hybrid DFT (HSE06) gives UBiTe (space group #129) (+3% equibiaxial strain in (001), other strain components zero) a N(E) within ~0.2 eV of E_F of 0.265 states/eV per atom, a spin polarization around the Fermi energy of 36.02 % and a largest on-site spin moment of 2.733 Bohr magnetons.
TASK predicts that Fe2Si (space group P-3m1) has a magnetization M of 1.30 μB/atom.
RPA@r²SCAN gives VNb3C2N2 (space group #156) an E_form of -0.68 eV per atom.
r²SCANh gives RbLuS2 (space group #194) a calculated minimum direct energy gap of 4.120 eV.
PET-OMat-S (machine-learned potential) predicts that Co4PtPd2Ni3 (space group #99) (P = 10 GPa) has a mean atomic volume of 11.7 A^3/atom.
Experiment gives unstrained SnSe2 (P-3m1) a band gap of 1.0 eV. r²SCAN+D3(BJ) gives tin diselenide (space group #164) (in the unit cell of SnS2) a calculated electronic band gap of 0.66 eV.
hybrid DFT (HSE06) predicts that LiCd2InSe4 (space group #121) has a mean atomic volume of 27.7 A^3/atom.
hybrid DFT (HSE06) gives ZnPb4Te2Se3 (space group #8) a density of 7.548 g/cm³, a ⟨d_NN⟩ of 2.778 Å, a length of lattice vector a of 13.60 Å, a cell parameter along the b axis of 6.232 Å, a c of 9.749 Å and a conventional unit-cell parameter β of 132.4 deg.
hybrid DFT (HSE06) predicts that SnBi4S7 (space group Cm) has a calculated minimum direct energy gap of 0.867 eV.
DFT-PBEsol gives BaZnInGa2 (space group Imm2) a softest optical mode frequency at q = 0 (negative if unstable) of 67.91 cm-1.
HSE03 gives Pd2Ag2Sn3 (space group #38) a N(E) within ~0.2 eV of E_F of 0.390 states/eV per atom.
PBEsol+DMFT gives V2Ir3Zn (space group P4/mmm) (at 3 GPa) a largest local d moment surviving at long times in the paramagnet of 0.333 Bohr magnetons, a largest instantaneous d-shell moment m_inst of 1.834 Bohr magnetons and a quasiparticle mass renormalisation of 1.261.
hybrid DFT (HSE06) predicts that Cd3Mg5Te8 (space group R3m) has a calculated minimum direct energy gap of 2.155 eV.
PET-OMAD-S (machine-learned potential) predicts that LaSc6AlN8 (space group #12) has a bulk modulus K of 184 GPa.
DFT (r2SCAN) gives Co2AgNi2Al5 (space group #38) (remark: doubtful: it includes the strain energy of another functional's geometry) an E_form of -0.44 eV per atom.
r²SCAN+D3(BJ) gives Nb3SeS (space group #63) a length of lattice vector a of 4.741 Å, a cell parameter along the b axis of 16.43 Å, a c of 4.751 Å, a density of 6.997 g/cm³ and a ⟨d_NN⟩ of 2.586 Å.
hybrid DFT (HSE06) predicts that Sr2GeO2Te2 (space group #12) has a mean atomic volume of 23.2 A^3/atom.
DFT-PBEsol gives FeSbO4 (space group I41md) (no spin) a mean atomic volume of 10.3 A^3/atom.
DFT (r2SCAN) gives Mn4Co8SnPb3 (space group Pm-3m) (+0.8% uniaxial strain along [001]) a magnetization M of 1.34 μB/atom.
HSE06+D3 predicts that SnBiSe3 (space group #148) has a length of lattice vector a of 7.023 Å, a c of 20.98 Å, a density of 6.277 g/cm³, a ⟨d_NN⟩ of 2.629 Å, a minimum first-shell coordination distance d_min of Bi of 2.954 Å and a first-shell Bi bond distance (max.) of 3.001 Å.
r²SCAN+rVV10 gives RhCo3 (space group P-6m2) (+1% uniaxial strain along [0001], other dimensions held) a magnetization M of 1.50 μB/atom.
DFT (r2SCAN) predicts that La6Bi3PTe2 (space group #12) has an average of the 6 shortest interatomic distances from the Te site of 3.285 Å.
Stillinger-Weber (force field) predicts that CdHgS2 (space group #33) (biaxially strained by +0.75% in the (001) plane) has a mean atomic volume of 25.2 A^3/atom.
SevenNet-0 (machine-learned potential) predicts that La2Ag3Ni (space group Pmm2) has a mean atomic volume of 24.0 A^3/atom.
DFT-PBE predicts that TiTaFe4 (space group #156) has a largest on-site spin moment of 1.590 Bohr magnetons.
DFT-PBEsol predicts that monoclinic Cu2SiS3 (space group #9) (biaxially strained by +1.5% in the (001) plane) has a mean atomic volume of 17.4 A^3/atom.
DFT (r2SCAN) predicts that Ga5N2P2As (space group #44) (-1% [010] uniaxial strain) (remark: doubtful) has a hole effective mass (harmonic mean over directions) of 0.227 mₑ.
DFT (r2SCAN) predicts that PbGe4SiN8 (space group #82) has an electron effective mass m* of 0.20 mₑ.
hybrid DFT (HSE06) gives Ag3Zn8 (space group #12) a calculated electronic band gap of 0.00 eV.
OFR2 gives MgY2Ag (space group #99) a N(E) within ~0.4 eV of E_F of 1.041 states/eV per atom.
hybrid DFT (HSE06) predicts that Ti8Ir3Ag (space group P4/mmm) (on the lattice of Ti8Co3Ag) has a calculated electronic band gap of 0.00 eV.
DFT (r2SCAN) gives Sc4Hf2TlIn (space group #123) (biaxially strained by -0.75% in the (001) plane) a N(E) within ~0.4 eV of E_F of 0.948 states/eV per atom, a ΔE vs. the undeformed cell of 0.595 meV per atom and a mean in-plane normal stress in the tension-positive convention of -0.499 GPa.